According to LDA, the (11-20) surface plane of Al2GaCaAs (P3m1) (8.5 Å film) has an electron affinity (EA) of 3.8 eV.
According to GGA-PBEsol, the (010) surface of Y2GaAlN4 (Cm) (5.2 Å film) has an electron affinity (EA) of 2.5 eV.